Computed values

crystal	symmetry	system	method	remark	result
Ag2ZnPbTe4	I-42m	at 3 GPa	r2SCAN	-	density of states N(E) averaged over approximately EF ± 0.2 eV 0.250 states/eV per atom
Mg-Au-Zn-Sn compound MgAu₂ZnSn	No. 156	constrained to the MgAu₂ZnAl lattice	PBEsol	-	density of states N(E) averaged over approximately EF ± 0.2 eV 0.168 states/eV per atom
V-Ni-Zn compound VNi₂Zn	No. 123	-	HSE03	-	density of states N(E) averaged over approximately EF ± 0.2 eV 0.423 states/eV per atom; mean carrier speed at the Fermi energy 4.914 10⁵ m/s
Nb₄V₂C₃ (niobium vanadium carbide)	No. 157	-	optB88-vdW	-	density of states N(E) averaged over approximately EF ± 0.2 eV 0.538 states/eV per atom
CuGaW₂O₆ (copper gallium tungsten oxide)	No. 146	-	AM05	-	density of states N(E) averaged over approximately EF ± 0.2 eV 0.513 states/eV per atom
γ-MoC	P-6m2	+1% biaxial strain in the (0001) plane	AM05	-	density of states N(E) averaged over approximately EF ± 0.2 eV 0.213 states/eV per atom; mean carrier speed at the Fermi energy 5.765 10⁵ m/s; total energy per atom referenced to zero strain 4.683 meV/atom; average in-plane stress (σxx + σyy)/2 (tensile > 0) 7.750 GPa
AlGa₂N₂Sb	No. 8	-	HSE06	-	density of states N(E) averaged over approximately EF ± 0.2 eV 0.163 states/eV per atom
Ti₂ZrC₃ (titanium zirconium carbide)	No. 71	constrained to the Ti₂VC₃ lattice	r2SCAN	-	density of states N(E) averaged over approximately EF ± 0.2 eV 0.122 states/eV per atom; isotropically averaged Drude plasma energy 3.592 eV; (ρλ)_avg over directions 26.54 10⁻¹⁶ Ω m²
BaP₂ (barium phosphide)	No. 141	-	PBEsol	doubtful	density of states N(E) averaged over approximately EF ± 0.2 eV 0.322 states/eV per atom
ScZrP₂ (scandium zirconium phosphide)	No. 166	-	optB88-vdW	-	density of states N(E) averaged over approximately EF ± 0.2 eV 0.395 states/eV per atom; mean carrier speed at the Fermi energy 6.116 10⁵ m/s
Zr-Pd-Ag compound Zr₄PdAg	No. 123	-	SOGGA	-	density of states N(E) averaged over approximately EF ± 0.2 eV 0.502 states/eV per atom
La₃PdAl₃Si₂ (lanthanum palladium aluminum silicide)	No. 189	-	r2SCAN	-	density of states N(E) averaged over approximately EF ± 0.2 eV 0.495 states/eV per atom
HgPbSnSe₃ (mercury lead tin selenide)	No. 156	-	WC	-	density of states N(E) averaged over approximately EF ± 0.2 eV 0.156 states/eV per atom
Ba₂InSi₃ (barium indium silicide)	No. 8	-	r2SCAN	-	density of states N(E) averaged over approximately EF ± 0.2 eV 0.293 states/eV per atom
TiTaGe₂Si₂	No. 5	-	WC	-	density of states N(E) averaged over approximately EF ± 0.2 eV 0.305 states/eV per atom
Rh-Cu-Zn compound RhCu₂Zn₃	No. 123	-	HISS	-	density of states N(E) averaged over approximately EF ± 0.2 eV 0.210 states/eV per atom
Pd-Au-In compound PdAuIn₂	No. 123	under 10 GPa	LDA	-	density of states N(E) averaged over approximately EF ± 0.2 eV 0.232 states/eV per atom; mean carrier speed at the Fermi energy 11.69 10⁵ m/s
Au-Ag compound AuAg₃	No. 139	(001) plane strained biaxially by -1%	vdW-DF3-opt2	-	density of states N(E) averaged over approximately EF ± 0.2 eV 0.263 states/eV per atom; mean carrier speed at the Fermi energy 12.88 10⁵ m/s
SrPdSb (strontium palladium antimonide)	No. 187	+2% strain applied along the [11̄00] axis	r2SCAN	-	density of states N(E) averaged over approximately EF ± 0.2 eV 0.510 states/eV per atom; mean carrier speed at the Fermi energy 6.031 10⁵ m/s; total energy per atom referenced to zero strain 2.743 meV/atom; σ_uniaxial (tensile > 0) 1.664 GPa
Nb-Ni-Sn compound NbNiSn	No. 216	under 3 GPa	r2SCAN+rVV10	-	density of states N(E) averaged over approximately EF ± 0.2 eV 1.100 states/eV per atom; mean carrier speed at the Fermi energy 2.487 10⁵ m/s
Y-Ru-Pt-Zn compound Y₂RuPtZn	No. 44	-	HSEsol	-	density of states N(E) averaged over approximately EF ± 0.2 eV 0.413 states/eV per atom
Ta-Ti-Nb compound Ta₂TiNb₃	No. 166	-	HSE06	-	density of states N(E) averaged over approximately EF ± 0.2 eV 0.769 states/eV per atom; arithmetic mean of the Voigt and Reuss shear moduli 61.94 GPa; aggregate Young's modulus Y (VRH) 167.1 GPa; elastic modulus C11 286.1 GPa; elastic modulus C12 163.4 GPa; elastic modulus C13 126.1 GPa
rhombohedral Bi	-	(112̄0) plane strained biaxially by -0.8%	HSE06	-	density of states N(E) averaged over approximately EF ± 0.2 eV 0.046 states/eV per atom; total energy per atom referenced to zero strain 0.968 meV/atom; average in-plane stress (σxx + σyy)/2 (tensile > 0) -0.513 GPa
Ta-In compound Ta₃In	No. 123	+1.6% strain applied along the [001] axis	r2SCAN	-	density of states N(E) averaged over approximately EF ± 0.2 eV 0.518 states/eV per atom; mean carrier speed at the Fermi energy 4.055 10⁵ m/s; isotropically averaged Drude plasma energy 3.920 eV; ωp (basal plane) 4.404 eV; c-axis unscreened plasma energy 2.703 eV; (ρλ)_avg over directions 16.55 10⁻¹⁶ Ω m²
Sc-Pt-Ga compound Sc₃PtGa₅	No. 189	-	HSE06	-	density of states N(E) averaged over approximately EF ± 0.2 eV 0.184 states/eV per atom
MgSc₂C (magnesium scandium carbide)	No. 166	-	r2SCAN	-	density of states N(E) averaged over approximately EF ± 0.2 eV 0.658 states/eV per atom; mean carrier speed at the Fermi energy 2.745 10⁵ m/s; isotropically averaged Drude plasma energy 3.113 eV; ωp (basal plane) 3.761 eV; c-axis unscreened plasma energy 0.882 eV; (ρλ)_avg over directions 19.33 10⁻¹⁶ Ω m²
ZrHfSe₃Te	No. 156	(0001) plane strained biaxially by -1%	r2SCAN+rVV10	-	density of states N(E) averaged over approximately EF ± 0.2 eV 0.158 states/eV per atom; total energy per atom referenced to zero strain 2.249 meV/atom; average in-plane stress (σxx + σyy)/2 (tensile > 0) -1.286 GPa
Ni-Au-In compound Ni₂AuIn	No. 123	-	AM05	-	density of states N(E) averaged over approximately EF ± 0.2 eV 0.338 states/eV per atom
Ni-Ag-In compound NiAg₂In₄	No. 166	-	PBEsol	-	density of states N(E) averaged over approximately EF ± 0.2 eV 0.426 states/eV per atom
CoP	Pnma	-	HSE06	-	density of states N(E) averaged over approximately EF ± 0.2 eV 0.312 states/eV per atom
CaGa3	Pm-3m	-	HSE06	-	density of states N(E) averaged over approximately EF ± 0.2 eV 0.347 states/eV per atom; mean carrier speed at the Fermi energy 9.823 10⁵ m/s
rock-salt LaO	-	-	LAK	-	density of states N(E) averaged over approximately EF ± 0.2 eV 0.517 states/eV per atom; mean carrier speed at the Fermi energy 6.969 10⁵ m/s